Q: What does r²SCAN+D3(BJ) give for rhombohedral BiSbAs2 [No. 160] ([1-100] axis strained uniaxially by -0.5%)?
A: The DOS within ~0.2 eV of EF is 0.154 states/eV per atom, the elastic strain energy is 0.160 meV per atom and the σ_uniaxial (tensile > 0) is -0.357 GPa.

Task: estimate the M08-HX result for tetragonal GaAl2P2As [No. 119] ([110] axis strained uniaxially by +3%).
Answer: calculated lowest direct bandgap 4.482 eV

Q: What does N12 give for hexagonal FePd5 [No. 189]?
A: The magnetization M is 0.8 Bohr magnetons per atom.

Task: estimate the r²SCAN+rVV10 result for tetragonal YNb2Ni2 [No. 139].
Answer: cell volume per atom 18 Å³/atom

Q: What does LC-ωPBE give for GeSi7 [Cm] (-2.4% biaxial strain in the (001) plane, other dimensions held)?
A: The lowest ω_opt(Γ) (< 0 if imaginary) is 99.91 1/cm.

Task: estimate the HSE06 result for rhombohedral BaGa [No. 166] ([11-20] axis strained uniaxially by -3%).
Answer: calculated band gap Eg 0.0 eV

Task: estimate the HSE06 result for trigonal BaFeZnF6 [No. 149] (remark: without LO-TO splitting).
Answer: highest-frequency Γ mode without LO–TO splitting 420 1/cm

Task: estimate the HSE06 result for Ir3PtSn8 [Pm-3m].
Answer: bulk modulus 126 GPa